Calculated properties

crystal	symmetry	case	functional	volume [Å³ per atom]
YLa3O6	Pm, monoclinic	(001) plane strained biaxially by -1%	r²SCAN	15.6